bilayer NbF4 by r2SCAN+rVV10 (remark: this method failed a lab check: normal stiffness) -> interfacial normal stiffness 109.4 GPa/nm
Pm-3m ZrRh3(111) on top of P63mc BeO(0001)A by r2SCAN+rVV10 (remark: this method failed a lab check: work of separation) -> interface separation energy 2.17 J m-2